one NH3 molecule on free-standing nanoporous graphene (a C10 unit of two fused rings removed, 8 edge atoms each passivated by one H) / RPBE-D3(0) on r²SCAN+rVV10 geometries (remark: r2SCAN+rVV10 missed its lab check on the few such cases measured; partly strain, at r2SCAN+rVV10's lattice constant) / penetration barrier relative to the physisorption minimum 0.19 eV